Compound & Space group & Case & Theory & Calculated energy gap [eV] \\
\hline
In$_{2}$GaTe$_{2}$Se & I4mm & (100) surface, 8.4 Å thick film & HISS & 0.00 \\